Computed values

At the rigid-ion Morse (force field) level, ordered Mg$_{0.75}$Zn$_{0.25}$O (space group P4/mmm) shows a relative energy E$_{rel}$ (reference: Pmmm structure) of 0.49 meV/atom. At the MACE-MPA-0 (machine-learned potential) level, CsPbI2Br (space group Pmmm) (started as P21/m) shows a relative energy E$_{rel}$ (reference: Pmmm structure) of 0.00 meV/atom.